| formula | space group | theory | remark | result |
|---|---|---|---|---|
| tetragonal Y4Ni3Bi8 | P-4m2 | r²SCAN+rVV10 | - | mean Bader charge (Y) 1.64 e; mean Bader charge (Ni) -0.50 e; mean Bader charge (Bi) -0.63 e |
| BaFeF5 | P21/c | r²SCAN+U | - | nearest neighbours (Fe–F) 1.90 Å; nearest neighbours (Ba–F) 2.65 Å |
| tetragonal Ca2Pd3AuAs4 | P-4m2 | r2SCAN meta-GGA | metallic, and in good metals electrons carry most of the heat | bulk over shear modulus 4.61; longitudinal sound speed 4.07 km/s; transverse sound speed 1.67 km/s; mean sound speed 1.89 km/s; Debye temperature 209 K; minimum lattice thermal conductivity 0.57 W/(m K) |
| tetragonal NaAcOBr2 | P4/nmm | HSE06 hybrid DFT | - | calculated band gap 5.52 eV |
| monoclinic MgAgAu4 | C2/m | r2SCAN meta-GGA | - | elastic constant (C11) 174 GPa; elastic constant (C12) 112 GPa; elastic constant (C13) 93.3 GPa; elastic constant (C22) 168 GPa; elastic constant (C23) 103 GPa; elastic constant (C33) 171 GPa |
| monoclinic Y5PdSe4 | C2/m | r2SCAN meta-GGA | - | unscreened plasma energy of free electrons 2.51 eV; least unscreened plasma energy over polarisations 1.78 eV; lowest plasmon 12.52 eV; plasmonic quality −ε1/ε2 at 633 nm 0.49; sunlight absorbed by an opaque piece 51 %; daylight through a 10 nm film 61 % |
| tetragonal Co3RhAl4 | P4/mmm | r2SCAN meta-GGA | - | shear modulus 127 GPa; Young's modulus 311 GPa; Poisson ratio 0.23; density 6.79 g/cm³; hydrostatic bulk modulus 191 GPa; universal anisotropy index 0.21 |
| monoclinic Mg2Pd2Si | C2/c | r2SCAN meta-GGA | - | resistivity times mean free path along worst axis 26.5 ×10⁻¹⁶ Ω m² |
| trigonal CaPbCdCl6 | P-31c | r²SCAN+SOC | - | valence spin splitting 0.00 meV; valence spin splitting coefficient α 0.00 eV Å; conduction spin splitting 0.00 meV; conduction spin splitting coefficient α 0.00 eV Å |
| orthorhombic BaCaMgTe3 | Cmcm | r²SCAN+rVV10 | - | field gradient Vzz (Ba) -3.84 ×10²¹ V/m²; field gradient's asymmetry (Ba) 0.34; quadrupole coupling size (Ba) 21.9 MHz; highest NQR line (Ba) 11.2 MHz; field gradient Vzz (Ca) 0.157 ×10²¹ V/m²; field gradient's asymmetry (Ca) 0.73 |
| orthorhombic ScTi2In | Cmcm | r2SCAN meta-GGA | - | states at the Fermi level 0.48 per eV per atom |
| orthorhombic Zr2AgIn5 | Pbam | r2SCAN meta-GGA | - | mean Bader charge (Zr) 1.18 e; mean Bader charge (Ag) -0.57 e; mean Bader charge (In) -0.36 e |
| monoclinic Y3Sc3Ni | C2/m | r2SCAN meta-GGA | - | net moment 0.00 μB per atom |
| Ra2MoF8 | C2/m | HSE06 hybrid DFT | - | sizes of the largest moments within atomic spheres (Mo) 1.08 μB |
| hexagonal NbVSe4 | P-6m2 | r²SCAN+rVV10 | - | plasma frequency 1.08 eV; rms Fermi velocity 2.10 ×10⁵ m/s; resistivity times mean free path 99.5 ×10⁻¹⁶ Ω m²; lowest plasma frequency 0.50 eV; highest plasma frequency 1.28 eV; resistivity times mean free path along best axis 72.7 ×10⁻¹⁶ Ω m² |
| tetragonal Sc4PdZn3 | P4/mmm | r2SCAN meta-GGA | - | electrons per atom (filled shells, Sc 3d) 2.0; band centre from the Fermi level (filled shells, Sc 3d) -1.75 eV; electrons per atom (filled shells, Pd 4d) 9.3; band centre from the Fermi level (filled shells, Pd 4d) -3.68 eV; electrons per atom (filled shells, Zn 3d) 9.9; band centre from the Fermi level (filled shells, Zn 3d) -7.25 eV |
| orthorhombic Cd4TeSe3 | Pmm2 | r²SCAN+rVV10 | - | electron mass (along a) 0.098 m_e; electron mass (along c) 0.10 m_e; electron mass (along b) 0.10 m_e |
| tetragonal Ca2CoPt4Ge3 | P-4m2 | r2SCAN meta-GGA | - | states at the Fermi level 0.54 per eV per atom |
| tetragonal FrYSe4 | P4/nbm | r²SCAN+rVV10 shifted to the HSE06 gap | - | refractive index at long wavelengths 2.56; electronic permittivity 6.56; refractive index at 589 nm 2.83; birefringence at long wavelengths 0.459; birefringence at 589 nm 0.639; onset of direct absorption at 1 per μm 2.46 eV |
| Ca2MgPd4Si3 | P-4m2 | r2SCAN meta-GGA | - | unscreened plasma energy of free electrons 4.89 eV; least unscreened plasma energy over polarisations 4.29 eV; lowest plasmon 13.17 eV; plasmonic quality −ε1/ε2 at 633 nm 0.92; sunlight absorbed by an opaque piece 32 %; daylight through a 10 nm film 43 % |
| tetragonal Ti4CoCu | P4/mmm | r2SCAN meta-GGA | - | magnetisation 0.084 T; spin polarisation at Fermi level 7 % |
| tetragonal FeCoRh | I4mm | r2SCAN meta-GGA | - | interband ε2 (3 eV) 23; interband ε2 (5 eV) 6.3 |
| trigonal IrSF | P3m1 | r²SCAN+rVV10 | - | hole mass (in the ab plane) 2.0 m_e; hole mass (along c) 0.52 m_e |
| trigonal Tl3CdMn2F9 | P-3m1 | HSE06 hybrid DFT | - | calculated least direct gap 3.93 eV; calculated band gap with spin-orbit coupling 3.76 eV |